DFT results

Q: What does LDA give for a MoS$_2$/MoS$_2$/WS$_2$ trilayer (bottom to top) with AbA BaB AcA stacking (sites lettered from the bottom, anions in capitals, strained to a common lattice) (remark: not checked against measurements)?
A: The perpendicular separation of neighbouring atomic planes across the gap between layers 1 and 2 from the bottom is 2.923 Å and the perpendicular separation of neighbouring atomic planes across the gap between layers 2 and 3 from the bottom is 2.924 Å.

Q: What does PBEsol give for Si-doped BaTiO$_3$ perovskite (1 Si replacing Ti per 8 f.u.) (stress-free, space group Cm, pseudocubic axes a ≤ b ≤ c) (remark: not checked against measurements; functionals give different space groups)?
A: The unit-cell edge length a is 3.934 Å, the lattice parameter b is 3.934 Å, the lattice parameter c is 4.054 Å, the unit-cell volume per formula unit (V/Z) is 62.74 Å³, the mean angle subtended at a shared anion by adjacent octahedral cations is 172.3 ° and the largest absolute difference between a cell angle and 90° is 0.1 °.

Task: estimate the PBE0-D3(BJ) on r2SCAN+rVV10 geometries result for the reaction Si-O + NH3 → Si-NH2 + H-O of one molecule with one Si-O bond in H-containing amorphous SiOCN (11 at.% H, simulated as Si$_{40}$O$_{40}$N$_{18}$C$_{10}$H$_{14}$) (at one 1.62 Å bond picked as typical, with the attacked Si bonded to 3 O and 1 N, and the leaving O to 2 Si at an angle of 120° to the bond) (remark: the glass is a bond-switching model).
Answer: calculated E$_g$ (Γ point, unreacted cell without the molecule) 6.67 eV and calculated zone-center band gap of the supercell with the intact molecule next to the reaction site 6.63 eV

Task: estimate the r2SCAN+rVV10 result for ClF$_3$ on fluorinated monoclinic ZrO$_2$(-111) with 18.0 F/nm² (coverage 0.75 per nm², intact) (remark: partly dissociated, with a bond stretched by over 18%; the surface is metastable, as it has a lower form; a bond of the surface opens).
Answer: length of the shortest adsorbate-to-surface F-Zr bond 2.13 Å and largest Δr(Cl–F) upon adsorption 0.317 Å